DFT results

the reaction of [Ge(OH)4] with C9H7NO in water to give [Ge(C9H6NO)(OH)3] and H2O (ligand, in any protonation state: 8-hydroxyquinolinate) was studied in PBE0-D3(BJ)/SMD//B3LYP-D4 with 12 explicit outer waters (remark: not checked against measurements, and ωB97M-V/SMD's mean absolute error on binding constants is 2.5 log units), where its base-10 logarithm of the equilibrium constant at 25 °C equals 4.9.
the aqueous ligand exchange reaction [WO4]²⁻ + C4H6O5 → [WO2(C4H3O5)(OH)]²⁻ + H2O (ligand, in any protonation state: L-malate) was studied in r2SCAN-D4/SMD//B3LYP-D4 with 12 explicit outer waters (remark: not checked against measurements, and ωB97M-V/SMD's mean absolute error on binding constants is 2.5 log units), where its base-10 logarithm of the equilibrium constant at 25 °C equals 5.5.
the complexation of aqueous TaO(OH)3(H2O)2 by C6H13NO4 to form Ta(C6H10NO4)(OH)2(H2O) plus 3 H2O (ligand, in any protonation state: bicinate) was studied in r2SCAN-D4/SMD//B3LYP-D4 with no outer waters (remark: not checked against measurements, and ωB97M-V/SMD's mean absolute error on binding constants is 9.3 log units), where its base-10 logarithm of the equilibrium constant at 25 °C equals 10.1.
Within ωB97M-V/SMD//B3LYP-D4 with 12 explicit outer waters, the aqueous ligand exchange reaction [SiO2(OH)2]²⁻ + C9H7NO → [SiO2(C9H6NO)(OH)]²⁻ + H2O (ligand, in any protonation state: 8-hydroxyquinolinate) (remark: not checked against measurements, and ωB97M-V/SMD's mean absolute error on binding constants is 2.5 log units) is found to have a base-10 logarithm of the equilibrium constant at 25 °C of 2.3 and a standard reaction Gibbs energy at 25 °C of -13.3 kJ mol⁻¹.